Computed values

* tetragonal Sc3Ga5N8 [I-4m2]: LDA energy of mixing from ScN and GaN in the F-43m structure 82.57 meV/atom, hole mass (harmonic mean over directions) 1.500 m_e